1. KCo2Ge2 [I4/mmm, No. 139]: DFT-r2SCAN G 25 GPa, Young's modulus 49 GPa
2. Zr2O3Te [Pca2_1, No. 29]: r²SCAN+rVV10 G 48 GPa, Young's modulus 118 GPa
3. LiMnIrSb [F-43m]: DFT-r2SCAN G 48 GPa, Young's modulus 129 GPa
4. CsBaSrLaMg8Al8N16 [I-4, No. 82]: DFT-r2SCAN G 86 GPa, Young's modulus 212 GPa